Calculated properties

Crystal & Space group & Case & Theory & Result \\
\hline
In2AsAlSb4 & Pm & - & r2SCAN & volume 33 Å³ per atom \\
Ga₅ZnMg₂ & Cmmm & - & HISS+SOC & volume 18 Å³ per atom \\
AlCu₃ & I4/mmm & - & LDA & volume 12 Å³ per atom \\
AlCsS₂ & C2/c & +1.6% uniaxial strain along [010] & r2SCAN & lowest optical phonon at the zone centre (negative if imaginary) 38.47 cm⁻¹; mean electronic relative permittivity 3.233; long-wavelength refractive index (mean over directions) 1.798 \\